TASK gives near-interface V_N, Si3N4 on the polar faces of Al0.25Ga0.75N (1.5 Å into amorphous Si3N4 from interface 1 (metal-polar Al0.25Ga0.75N(0001)/Si3N4), site bonded to 1 Ga and 2 Si) (remark: one site in one model; the defect moves or rebonds away from this site; not converged with the cell's size; the same calculation in HSE06 missed its lab check) a Fermi level position above the Al0.25Ga0.75N VBM where the stable charge state changes between +1 and -1 of 2.02 eV.